- AgBC4PN3 [R3m], +2.4% uniaxial strain along [11-20], other dimensions held: DFT (r2SCAN) energy relative to the unstrained cell 1.054 meV/atom, uniaxial stress, positive in tension 0.936 GPa